Formula, Symmetry, Case, Functional, Remark, Result
Y3AuO6, "P-1, no. 2", -, HSE, -, calculated E_g^dir 3.66 eV
AlW3Te6, "Imm2, no. 44", -, r2SCAN+rVV10, -, volume per atom 25 Å³/atom
Cu3POSe3, Cm, (001) surface, r²SCAN, -, surface energy 0.2 J m⁻²
UHf3C4, "R-3m, no. 166", (01-18) surface, r²SCAN, -, surface energy 1.7 J m⁻²
Pr3Nd2Pt2Bi, "I-42m, no. 121", -, r²SCAN, -, shear modulus G 20 GPa; Young's modulus (Y) 55 GPa
Zr5Nb3N8, Im-3m, -, r²SCAN, -, volume per atom 12 Å³/atom
TmNb3MoS8, P63/mmc, (0001) surface, RPBE, -, "E_ads(O) from RPBE 0.29 eV; CO adsorption energy using the revised PBE functional of Hammer, Hansen and Nørskov -0.72 eV; ΔE(*O) − ΔE(*CO) (GGA-RPBE) 1.01 eV"
CuAlSi2P4, "I-4, no. 82", -, HSE, -, volume per atom 19 Å³/atom
Ni8Pt19Ag8Be, "P-3m1, no. 164", -, r²SCAN, the magnetic order is undecided, magnetization M 0.0 μB/atom
NaAgAu2Hf2O6, "C2/m, no. 12", (110) surface, r²SCAN, -, surface energy 0.8 J m⁻²
Ba2ZnTeF4, "Pm, no. 6", -, HSE, -, calculated band gap 2.7 eV
NiVTcO7, P-3, -, r2SCAN+U+rVV10, -, formation energy from the elements -1.7 eV atom⁻¹
Y2CoOs3Si4, P42/nnm, "neutral Y vacancy, Y-rich", r²SCAN, -, E_f 5.1 eV
SnN2, "Pa-3, no. 205", (210) surface, r2SCAN+rVV10, -, surface energy 2.1 J m⁻²
Ac4Be3O9, "R3, no. 146", -, r²SCAN, -, E_ST(h⁺) 0.76 eV; self-trapped hole (STH) level above E_v 2.17 eV; O-centered hole polaron level depth 2.17 eV
BiNb2S4, "R-3m, no. 166", -, optB88-vdW, -, magnetization M 0.0 μB/atom